BaPbNb2O6 (Fm-3m), neutral Ba interstitial, 30-atom cell; GGA-PBEsol; greatest distance moved by any host atom 1.569 Å
monoclinic ZrHfS2Se2 (Pm), H_i^{0} center, periodic cell with 24 atoms; r²SCAN+D3(BJ); greatest distance moved by any host atom 0.145 Å
B1 PbS, S_i^{0} center, periodic cell with 32 atoms; GGA-PBEsol; greatest distance moved by any host atom 0.958 Å
cassiterite (SnO2), H_i^{0} center, (001)-oriented, in-plane biaxial strain of +2%, supercell size 24 atoms; GGA-PBEsol; greatest distance moved by any host atom 0.354 Å
rhombohedral ordered Ga0.75Al0.25As (R3m), Ga_i^{0} center, periodic cell with 32 atoms; GGA-PBEsol; greatest distance moved by any host atom 0.267 Å
WMoSe4 (Pmmn), neutral Mo interstitial, 24-atom cell; rev-vdW-DF2; greatest distance moved by any host atom 1.047 Å
orthorhombic ordered Ge0.375Si0.625 (Amm2), Ge_i^{0} center, periodic cell with 32 atoms; r²SCAN; greatest distance moved by any host atom 0.139 Å
trigonal Al3PAs2 (P3m1), O_i^{0} center, periodic cell with 36 atoms; DFT-LDA; greatest distance moved by any host atom 0.510 Å
trigonal ordered W0.5Mo0.5N (P3m1), C_i^{0} center, periodic cell with 32 atoms; GGA-PBEsol; greatest distance moved by any host atom 0.255 Å
rhombohedral HfCaO2F2 (R3m), Hf_i^{0} center, periodic cell with 24 atoms; GGA-PBEsol; greatest distance moved by any host atom 0.171 Å
orthorhombic MoW2TaSe8 (Pmm2), Ta_i^{0} center, periodic cell with 24 atoms; PBE+D3(BJ); greatest distance moved by any host atom 0.225 Å
cubic InN, N_i^{0} center, periodic cell with 32 atoms; GGA-PBEsol; greatest distance moved by any host atom 0.615 Å